RPBE + defect scattering theory gives N at a vacancy of Pt near Pt on Al's site in Pt₂Al₃ (P3̄m1, trigonal) (substituting one 2d Al atom) (remark: not checked against measurements) a direction-averaged residual resistivity per atomic percent in the dilute limit of 52.0 μΩ cm per at.%.